Simulation summary

SiPh(OMe)3 adsorbed on amorphous SiO2 with 4.1 F per nm², not dissociated, surface concentration 0.69E14 cm-2 by r2SCAN+rVV10 (remark: one small patch, and a learned potential made the glass; the surface is metastable, as it has a lower form) -> shortest nonbonded O···Si distance between adsorbate O and surface Si 3.18 angstrom